Calculated properties

r²SCAN predicts that an Al8Ni4Mg(310) slab in No. 139 (no spin) has a surface energy γ of 1.66 J m-2.
r²SCAN predicts that TcTi3 in No. 71 has a ρ_calc of 6.23 g/cc, a decomposition energy (negative if stable) of -15 meV per atom, an E_coh per atom of 5.40 eV per atom and a DOS(EF) of 1.03 per eV per atom.
r²SCAN predicts that TiGeO4 in No. 65 has a LTC in the direction of easiest heat flow at 300 K from the phonon Boltzmann equation at the r2SCAN level of 27.50 W/mK and a lattice thermal conductivity enhancement on isotopic purification at 300 K (r2SCAN) of 1.6 %.
r²SCAN predicts that Al2Cu4Ti3 in No. 164 (remark: the magnetic order is undecided) has a largest atomic magnetic moment of 0.72 μB, a magnetization of 0.00 T, an unsigned degree of spin polarisation at EF of 0.00 % and an energy change from FM to the most stable non-FM ordering of -2 meV per magnetic atom.
r²SCAN+rVV10 with independent particles and HSE06's gap, at 589 nm gives BeLiRbTe2 in No. 67 (gap: HSE06, wavelength: 589, thickness: 500) a refractive index at 589 nm (for photon energies below the direct gap) of 2.39 and an optical birefringence at λ = 589 nm (provided ħω is below the direct bandgap) of 0.082.
HSE06 predicts that Hf2ZnO5 in No. 63 has a computed minimum direct energy gap of 5.71 eV, a computed E_gap with SO coupling of 5.69 eV, a ρ_calc of 7.77 g/cc and a decomposition energy (negative if stable) of 66 meV per atom.
r²SCAN+rVV10 with the gap of HSE06, with independent particles predicts that InSiTe3 in P-31m has a 193 nm k value of the film of 2.63 and a n (film, λ = 193 nm) of 1.65.
HSE06 gives Bi2OF4 in C2/c a computed energy gap of 5.72 eV.
G0W0@r²SCAN (with r²SCAN's spin-orbit coupling added) gives NbRhO4 in No. 109 a computed smallest direct gap from G0W0 with spin-orbit coupling of 1.95 eV and a computed direct QP gap minus fundamental QP gap (G_0W_0, SOC included) of 0.01 eV.
AMSET without the carriers' screening of phonons (r²SCAN's bands fitted to HSE06's, with spin-orbit coupling) gives CdCu2SiS4 in No. 31 a ratio of POP to total scattering rate for electrons in the pristine crystal at T = 600 K of 92 %, a best-to-worst-axis S²σ ratio at 600 K from AMSET, at the electron concentration that maximizes the best-axis S²σ of 1.8, an n-type PF_max at 600 K (AMSET, best axis) of 6.1 μW/(cm K²), an n-type electrical conductivity from AMSET at a carrier density of 10¹⁹ cm⁻³ and T = 600 K of 92 S/cm and a μn from AMSET at 600 K and 10¹⁹ electrons/cm³ of 57 cm²/(V s).
HSE06 predicts that CaTiVP3O12 in No. 161 (remark: without scattering by spins) has a lattice thermal conductivity along the a axis at 300 K from the Boltzmann transport equation with HSE06 of 2.61 W/mK, a lattice thermal conductivity κb at 300 K from HSE06 BTE calculations of 2.73 W/mK, a lattice thermal cond. κ_latt ∥ c (T = 300 K, HSE06, Boltzmann eq.) of 2.60 W/mK, a mean lattice contribution to the thermal conductivity at 300 K with all elements monoisotopic (Boltzmann equation, HSE06) of 2.64 W/mK and a largest eigenvalue of the κl tensor at 300 K (HSE06 + BTE) of 2.73 W/mK.
r²SCAN predicts that PtY3O in No. 63 (remark: without scattering by electrons; metallic, and in good metals electrons carry most of the heat; the lattice part leaves out scattering by electrons, so may be too high) has a BTE-calculated LTC along the a axis at 300 K using r2SCAN of 1.69 W/mK, a κ_lat,b (300 K, BTE, r2SCAN) of 0.96 W/mK, a κL,c(300 K) from DFT (r2SCAN) + phonon BTE of 1.49 W/mK, a direction-averaged phonon thermal conductivity of the isotopically pure crystal at 300 K from the Boltzmann transport equation with r2SCAN of 1.38 W/mK and a LTC in the direction of easiest heat flow at 300 K from the phonon Boltzmann equation at the r2SCAN level of 1.69 W/mK.